According to r2SCAN+rVV10, Na₅Ba₂O (I-4m2, No. 119) has an energy of formation of -0.67 eV per atom.
According to r2SCAN+rVV10, RbNb₃O₈ (Cmcm, No. 63) has a calculated band gap of 3.07 eV.
According to PET-OMat, Reuss's bound at 300 K, on a structure that the potential relaxed and DFT didn't, Lu₂NiBeB₈ (Amm2, No. 38) has a Reuss bulk modulus at 300 K by a learned potential of 181.4 GPa.
According to Boltzmann equation in PET-MAD, on a structure that the potential relaxed and DFT didn't, ScAlO₃ (scandium orthoaluminate) (R3c, No. 161) (temperature: 300) has a share of the lattice thermal conductivity that is tunnelling between modes at 300 K by the Boltzmann equation in a learned potential of 4 %, a share of the heat-carrying phonons' scattering that is by four-phonon collisions at 300 K by the Boltzmann equation in a learned potential of 2 % and a free path beyond which half of the heat is carried at 300 K by the Boltzmann equation in a learned potential of 43.3 nm.